DFT results

Ti2VC2 (space group R-3m) by MS1 -> DOS within ~0.2 eV of E_F 0.753 states/eV per atom
BaPdCdGa (space group R3m), +1% uniaxial strain along [0001] by optB86b-vdW -> DOS within ~0.2 eV of E_F 0.638 states/eV per atom, Fermi velocity averaged over the Fermi surface 4.662 10⁵ m/s
HfTaNbC3 (space group P3m1, no. 156), +1.2% isotropic strain within the (11-20) plane by EV93 -> DOS within ~0.2 eV of E_F 0.286 states/eV per atom
CaRu2SiGe (space group I4mm, no. 107), constrained to the CaCo2SiGe lattice by DFT-HSE06 -> DOS within ~0.2 eV of E_F 0.428 states/eV per atom